HSE06 gives the yttrium-niobium pair (YZr–NbZr) in monoclinic zirconia (charge +1, spin 1/2, about C1 symmetry, nucleus: Zr with 7 O at 2.07 to 2.19 Å, 2.19 Å from the atom with the most spin) a CQ(⁹¹Zr) of -26.8 MHz, a ηQ of 0.49, a Voronoi spin population of the atom of -0.014 electrons, a Ns↑ − Ns↓ in the atom's PAW sphere of -0.002 electrons, a PAW-sphere p spin population of the atom of -0.001 electrons and an atomic d spin population ρd (PAW sphere) of -0.011 electrons.